With DFT-r2SCAN, we obtain for SnInPd4Mg2 (R-3m) a shear modulus of 40 GPa and a modulus of elasticity of 108 GPa. With DFT-r2SCAN, we obtain for SnAcGe (Cmmm) a shear modulus of 32 GPa and a modulus of elasticity of 80 GPa. With DFT-r2SCAN, we obtain for WVO4 (Pbcn) a shear modulus of 116 GPa and a modulus of elasticity of 300 GPa. Calculations on parkerite-type Bi2Ni3S2 with r²SCAN+rVV10 yield a shear modulus of 21 GPa and a modulus of elasticity of 58 GPa. With r²SCAN+rVV10, we obtain for ZnMgO2 (Pna2_1) a shear modulus of 45 GPa and a modulus of elasticity of 121 GPa. With DFT-r2SCAN, we obtain for YAsS (Pnma) a shear modulus of 60 GPa and a modulus of elasticity of 146 GPa. With DFT-r2SCAN, we obtain for IrPt3Ge4 (P21/m) a shear modulus of 70 GPa and a modulus of elasticity of 186 GPa. Calculations on Ti3N2Cl2 (R-3m) with DFT-r2SCAN yield a shear modulus of 32 GPa and a modulus of elasticity of 80 GPa. Calculations on Sc2AsS (I4_1/amd) with DFT-r2SCAN yield a shear modulus of 66 GPa and a modulus of elasticity of 161 GPa. With DFT-r2SCAN, we obtain for Sn5Ru8Ta3 (Cmmm) a shear modulus of 85 GPa and a modulus of elasticity of 227 GPa. Calculations on Sn4Au4Hf3 (Cm) with DFT-r2SCAN yield a shear modulus of 43 GPa and a modulus of elasticity of 113 GPa. Calculations on Mn2FeOs2Ir (P4/mmm) with DFT-r2SCAN yield a shear modulus of 149 GPa and a modulus of elasticity of 370 GPa.